Q: What does HSE06 on r2SCAN+rVV10 geometries give for the polar o-phase of HfO2 (Pca2₁) (clamped to the polar phase's (011) plane at +2% biaxial strain, in its own lowest orientation) (remark: not checked against measurements)?
A: The calculated band-gap energy is 6.11 eV.

Q: What does r2SCAN+rVV10 give for polar orthorhombic (Pca21) Hf0.5Zr0.5O2 with Y on 18.8% of the cation sites and compensating vacancies on 4.69% of the O sites (stress-free, one quasi-random Hf13Zr13Y6O61 cell) (remark: not checked against measurements; the polar phase is strongly distorted; a more distorted form of the stress-free polar phase is lower)?
A: The calculated band-gap energy (counting any defect levels) is 4.24 eV.

Task: estimate the DFT (PBEsol) result for ZrO2 in the antipolar Pbca structure with a cation-site Ce doping level of 6.25% (clamped to the polar phase's (111) plane at -1% biaxial strain, in its own lowest orientation, one quasi-random Zr30Ce2O64 cell) (remark: not checked against measurements).
Answer: calculated band-gap energy (counting any defect levels) 2.29 eV

Task: estimate the HSE06 on r2SCAN+rVV10 geometries result for rock salt GaN with Nd on 4.17% of the cation sites (stress-free, one quasi-random Ga46Nd2N48 cell) (remark: this method missed its lab check; 4f levels left out).
Answer: calculated band-gap energy (counting any defect levels) 1.72 eV

Q: What does HSE06 on r2SCAN+rVV10 geometries give for AlN in the flat-layer P6_3/mmc-type hexagonal structure (planarity imposed), 4.17% of cation sites occupied by Y (stress-free, one quasi-random Al46Y2N48 cell) (remark: this method missed its lab check)?
A: The calculated band-gap energy (counting any defect levels) is 4.43 eV.

Task: estimate the hybrid DFT (HSE06) result for ZrO2 with the monoclinic P21/c structure, Y acceptors on 18.8% of the cation sublattice, O-site vacancies (4.69%) providing charge compensation (stress-free, one quasi-random Zr26Y6O61 cell) (remark: not checked against measurements).
Answer: calculated band-gap energy (counting any defect levels) 5.20 eV

Q: What does HSE06 on r2SCAN+rVV10 geometries give for 4H-NdGaO3 (stress-free, space group P31c) (remark: not checked against measurements; the 4H hexagonal cell's phonons weren't tested; 4f levels left out)?
A: The calculated band-gap energy is 5.77 eV.

Task: estimate the HSE06 on r2SCAN+rVV10 geometries result for Ce-substituted Hf0.25Zr0.75O2 (monoclinic, P21/c) with a Ce cation fraction of 6.25% (stress-free, one quasi-random Zr23Hf7Ce2O64 cell) (remark: not checked against measurements).
Answer: calculated band-gap energy (counting any defect levels) 4.07 eV

Task: estimate the DFT (LDA) result for a rutile cell of 8 TiO2 formula units in which 1 Lu and 1 Ta occupy Ti sites (lowest arrangement found, stress-free, space group Cm) (remark: not checked against measurements; 4f levels left out).
Answer: calculated band-gap energy 2.00 eV

Task: estimate the DFT (r2SCAN) result for Sn-substituted ZrO2 (monoclinic, P21/c) with a Sn cation fraction of 12.5% (stress-free, one quasi-random Zr28Sn4O64 cell) (remark: not checked against measurements).
Answer: calculated band-gap energy (counting any defect levels) 3.97 eV

Task: estimate the HSE06 on r2SCAN+rVV10 geometries result for rutile TiO2 ((001) film strained 25% of the way to the lattice of SnO2, space group I212121) (remark: not checked against measurements; its symmetry isn't settled).
Answer: calculated band-gap energy 3.42 eV

Q: What does HSE06 on r2SCAN+rVV10 geometries give for Te-alloyed polar Pca2₁ HfO2 with Te on 6.25% of cation sites (stress-free, one quasi-random Hf30Te2O64 cell, lowest unconstrained path found for polarization reversal in 32 formula units)?
A: The calculated band-gap energy (at the transition state) is 4.78 eV.

Task: estimate the HSE06 on r2SCAN+rVV10 geometries result for polar orthorhombic (Pca21) ZrO2 with Sc on 6.25% of the cation sites and Nb on 6.25% of the cation sites (stress-free, one quasi-random Zr28Sc2Nb2O64 cell) (remark: not checked against measurements).
Answer: calculated band-gap energy (counting any defect levels) 4.70 eV

Q: What does HSE06 on r2SCAN+rVV10 geometries give for wurtzite-type AlN with lanthanum substituted on 8.33% of the cation sites ((0001) film at 0% biaxial strain, one quasi-random Al44La4N48 cell) (remark: this method missed its lab check)?
A: The calculated band-gap energy (counting any defect levels) is 4.23 eV.

Task: estimate the HSE06 on r2SCAN+rVV10 geometries result for Ti-alloyed polar Pca2₁ ZrO2 with Ti on 6.25% of cation sites (stress-free, one quasi-random Zr30Ti2O64 cell) (remark: not checked against measurements).
Answer: calculated band-gap energy (counting any defect levels) 4.69 eV

Q: What does DFT (PBEsol) give for rock salt Al0.67Sc0.33N with O on 6.25% of the anion sites and compensating vacancies on 2.08% of the cation sites (stress-free, one quasi-random Al31Sc16N45O3 cell) (remark: the same calculation in HSE06 missed its lab check)?
A: The calculated band-gap energy (counting any defect levels) is 1.27 eV.

Task: estimate the HSE06 on r2SCAN+rVV10 geometries result for polar orthorhombic (Pca21) ZrO2 with Sc on 12.5% of the cation sites and Nb on 12.5% of the cation sites (stress-free, one quasi-random Zr24Sc4Nb4O64 cell) (remark: not checked against measurements).
Answer: calculated band-gap energy (counting any defect levels) 4.56 eV

Task: estimate the DFT (PBEsol) result for layered hexagonal (held flat) AlN with Sc on 33.3% of the cation sites (clamped to the wurtzite phase's (0001) plane at -2% biaxial strain, one quasi-random Al32Sc16N48 cell) (remark: the same calculation in HSE06 missed its lab check).
Answer: calculated band-gap energy (counting any defect levels) 1.32 eV

Q: What does HSE06 on r2SCAN+rVV10 geometries give for wurtzite-type Al0.83Sc0.17N with gadolinium substituted on 16.7% of the cation sites (stress-free, one quasi-random Al32Sc8Gd8N48 cell) (remark: this method missed its lab check; 4f levels left out)?
A: The calculated band-gap energy (counting any defect levels) is 4.08 eV.

Task: estimate the DFT (PBEsol) result for zinc blende AlN with Sb on 16.7% of the cation sites (stress-free, one quasi-random Al40Sb8N48 cell) (remark: the same calculation in HSE06 missed its lab check).
Answer: calculated band-gap energy (counting any defect levels) 0.72 eV

Q: What does DFT (LDA) give for HfO2 with the monoclinic P21/c structure, Al acceptors on 6.25% of the cation sublattice, O-site vacancies (1.56%) providing charge compensation (clamped to the polar phase's (111) plane at +3% biaxial strain, in its own lowest orientation, one quasi-random Hf30Al2O63 cell) (remark: not checked against measurements)?
A: The calculated band-gap energy (counting any defect levels) is 3.93 eV.

Q: What does DD-PBE0 on r2SCAN+rVV10 geometries give for a periodic anatase TiO2/SnO2 (001) heterostructure (1 and 1 cation planes in turn, stress-free, space group I-4m2) (remark: not checked against measurements)?
A: The calculated band-gap energy is 4.13 eV.

Q: What does HSE06 on r2SCAN+rVV10 geometries give for polar orthorhombic (Pca21) ZrO2 with La on 12.5% of the cation sites, Ge on 6.25% of the cation sites and compensating vacancies on 3.12% of the O sites (stress-free, one quasi-random Zr26La4Ge2O62 cell, lowest unconstrained path found for polarization reversal in 32 formula units) (remark: the polar phase is strongly distorted; a more distorted form of the stress-free polar phase is lower)?
A: The calculated band-gap energy (at the transition state) is 4.91 eV.

Q: What does DFT (r2SCAN) give for polar orthorhombic (Pca21) ZrO2 with Ti on 6.25% of the cation sites (clamped to the polar phase's (001) plane at +2% biaxial strain, in its own lowest orientation, one quasi-random Zr30Ti2O64 cell) (remark: not checked against measurements)?
A: The calculated band-gap energy (counting any defect levels) is 3.55 eV.